Calculated properties

When monoclinic Sn3TiS6Se2 in C2 is calculated with SevenNet-l3i5 (machine-learned potential), the formation energy is -0.57 eV/atom. When hexagonal Hf3RhMn2Al3 intermetallic in P-62m is calculated with MACE-MPA-0 (machine-learned potential) (remark: doubtful: it relaxed to a cell whose proportions differ from the given one's by over 8%), the formation energy is -0.49 eV/atom. When V2Mn3CoSn2 in R3m is calculated with WC (remark: doubtful: it includes the strain energy of another functional's geometry), the formation energy is -0.08 eV/atom. We ran DFT (LDA) on CH7Al3O in P-1 (remark: doubtful: it includes the strain energy of another functional's geometry) and found that its formation energy is 0.05 eV/atom.